Computed values

formula & system & method & remark & result \\
\hline
α-cristobalite SiO2(101) with a single-silanol density of 4.9 nm⁻² & reaction O-SnMe3* + H2O → O-SnMe2(OH)* + CH4 (co-reactant's ligand exchange; following O-H* + SnMe4 → O-SnMe3* + CH4; the grafted Sn is bonded to one O of the surface), 1.63 nm² surface cell & transition-state theory on r²SCAN+rVV10 & this method missed its lab check on barriers & log10 of the first-order rate constant in s⁻¹ for barrier crossing from the adsorbed state at 300 °C 0.7; log10 of the first-order rate constant in s⁻¹ for barrier crossing from the adsorbed state at 400 °C 2.6 \\
otherwise clean Si0.5Ge0.5(001)-2×1 with its in-plane lattice constant fixed to that of Si (strain −2.0%) & reaction OH* → O* + H* (decomposition of an adsorbed fragment; the group's H moves to a surface Si atom that is two bonds from its site, and its O atom bonds to a surface Ge atom that is bonded to its site) at the two atoms of one dimer (Si-OH and Si-H), surface cell area 2.36 nm² & transition-state theory on RPBE//r²SCAN+rVV10 & r2SCAN+rVV10 missed its lab check on barriers; one random arrangement of the alloy & log k (base 10, s⁻¹), 400 °C 2.8; log k (base 10, s⁻¹), 600 °C 5.1; log k (base 10, s⁻¹), 800 °C 6.5; log k (base 10, s⁻¹), 1000 °C 7.5 \\